trigonal ordered Ga<sub>0.25</sub>Al<sub>0.75</sub>N (11-20) surface [P3m1], 7.8 Å film; PBEsol; mean distance to the nearest neighbour: 1.851 Å; distance between the film's outermost nuclei: 6.414 Å; shortest distance between two atoms: 1.785 Å
BaTaSbO6 [P312], (11-20) surface, 5.4 Å film; PBEsol; mean distance to the nearest neighbour: 1.976 Å; distance between the film's outermost nuclei: 4.410 Å; shortest distance between two atoms: 1.797 Å
trigonal C3 Ge1 Si3 Sn1 (11-20) surface [P3m1], 3.4 Å film; PBE; mean distance to the nearest neighbour: 1.885 Å; distance between the film's outermost nuclei: 3.328 Å; shortest distance between two atoms: 1.760 Å
tetragonal Al3 As2 P1 (100) surface [I-4m2], 3.9 Å film; LDA; mean distance to the nearest neighbour: 2.338 Å; shortest distance between two atoms: 2.278 Å
orthorhombic hafnium silicate (100) surface [Pmn2<sub>1</sub>], 8.9 Å film; PBEsol; mean distance to the nearest neighbour: 1.790 Å; distance between the film's outermost nuclei: 7.992 Å; shortest distance between two atoms: 1.624 Å
tetragonal ordered In<sub>0.6</sub>Ga<sub>0.4</sub>P (100) surface [I-4m2], 4.1 Å film; PBE; mean distance to the nearest neighbour: 2.415 Å; distance between the film's outermost nuclei: 3.071 Å; shortest distance between two atoms: 2.303 Å
hexagonal gallium phosphide (10-10) surface, 9.9 Å film; LDA; mean distance to the nearest neighbour: 2.294 Å; distance between the film's outermost nuclei: 8.096 Å; shortest distance between two atoms: 2.233 Å
α-PbO2-type GeO2 [Pbcn], (001) surface, 4.8 Å film; PBE; mean distance to the nearest neighbour: 1.758 Å; distance between the film's outermost nuclei: 4.162 Å; shortest distance between two atoms: 1.751 Å
LiAg2Ge, (110) film, about 9 Å thick, with In for the outermost Ag; PBE; mean distance to the nearest neighbour: 2.850 Å; height between the outermost atoms: 8.582 Å; distance from a replaced site to the nearest atom of the rest of the film: 2.875 Å
hexagonal magnesium telluride (10-10) surface [P6<sub>3</sub>mc], 8.0 Å film; PBE; mean distance to the nearest neighbour: 2.765 Å; distance between the film's outermost nuclei: 7.353 Å; shortest distance between two atoms: 2.691 Å
monoclinic C3 N3 Nb4 V2 (100) surface [C2/m], 13.7 Å film; PBEsol; mean distance to the nearest neighbour: 2.059 Å; distance between the film's outermost nuclei: 12.17 Å; shortest distance between two atoms: 1.923 Å
orthorhombic Co1 Fe2 Pt1 (110) surface [Pmmm], 8.5 Å film; PBEsol; mean distance to the nearest neighbour: 2.433 Å; distance between the film's outermost nuclei: 6.558 Å; shortest distance between two atoms: 2.359 Å